Simulation summary

At the PBE level, CdAg in Pm-3m, No. 221 shows an electronic density of states near the Fermi level (within about 0.2 eV) of 0.252 states/eV per atom and a ⟨vF⟩ of 14.72 10⁵ m/s. According to PBEsol, Zr2Nb3C2N3 in R3m, No. 160 (+1% (11-20) biaxial strain) has an electronic density of states near the Fermi level (within about 0.2 eV) of 0.342 states/eV per atom, an energy relative to the unstrained structure of 3.866 meV atom⁻¹ and an avg. in-plane stress (+ = tension) of 5.689 GPa.